Computed values

formula	symmetry	system	theory	result
zinc aluminum telluride	-	ultrathin sheet	DFT (PBEsol)	⟨dNN⟩ 2.632 Å; vertical distance between the top and bottom atoms 10.44 Å; a-axis length 4.132 Å; mean distance between the Te site and its first-shell neighbors 2.662 Å
C2 Ge3 Pb2 Si3	R3m, No. 160	constrained to the Sn2Si3C2Ge3 lattice	DFT (PBE)	⟨dNN⟩ 2.172 Å; mean distance between the Pb site and its first-shell neighbors 2.492 Å
Fe7CoPdNi5	P4mm	-1.5% biaxial strain in the (001) plane, other dimensions held	DFT (PBEsol)	⟨dNN⟩ 2.458 Å; shortest bond length from Co to its first coordination sphere 2.442 Å; maximum first-shell Co–neighbour separation r_max 2.477 Å
BST 50/50	Amm2, No. 38	+1.5% axial strain along [001] at fixed cross-section	DFT (PBE)	⟨dNN⟩ 2.068 Å; shortest bond length from Sr to its first coordination sphere 2.665 Å; maximum first-shell Sr–neighbour separation r_max 3.124 Å
Al2 La1 O6 Y1	I-42m, No. 121	+1.6% (001) biaxial strain, out-of-plane dimension fixed	DFT (PBEsol)	⟨dNN⟩ 2.008 Å; shortest bond length from O to its first coordination sphere 1.885 Å; maximum first-shell O–neighbour separation r_max 1.930 Å
zirconium disulphide	-	ultrathin sheet, biaxial strain ε∥ = +1%	DFT (PBE)	⟨dNN⟩ 2.579 Å; vertical distance between the top and bottom atoms 2.862 Å; shortest bond length from Zr to its first coordination sphere 2.579 Å; maximum first-shell Zr–neighbour separation r_max 2.579 Å
Cd3 Pb1 Se4	Pm-3m, No. 221	constrained to the BaCd3Se4 lattice	DFT (PBE)	⟨dNN⟩ 3.033 Å; mean Pb-site bond distance (CN = 6) 3.033 Å
Pt1 Sn1 Te8 Zr2	-	ultrathin sheet	DFT-LDA	⟨dNN⟩ 2.752 Å; vertical distance between the top and bottom atoms 3.582 Å; a-axis length 7.701 Å; unit-cell edge length b 13.68 Å; mean Te-site bond distance (CN = 3) 2.831 Å
Co1 Pd2 Si6	Immm, No. 71	constrained to the CoNi2Si6 lattice	DFT (PBEsol)	⟨dNN⟩ 2.243 Å; mean Pd-site bond distance (CN = 8) 2.361 Å
WC-type molybdenum monophosphide	-	applied [1-100]–[11-20] shear of +2.25%	DFT (PBE)	⟨dNN⟩ 2.456 Å; shortest bond length from P to its first coordination sphere 2.456 Å; maximum first-shell P–neighbour separation r_max 2.468 Å
HfGe2SiO8	C222	on the lattice of HfGe2TiO8	DFT (PBE)	⟨dNN⟩ 1.907 Å; mean Si-site bond distance (CN = 6) 1.877 Å
stannite Cu2HgSnSe4	-	applied [001]–[110] shear of +1.5%	DFT (PBE)	⟨dNN⟩ 2.500 Å; shortest bond length from Hg to its first coordination sphere 2.721 Å; maximum first-shell Hg–neighbour separation r_max 2.721 Å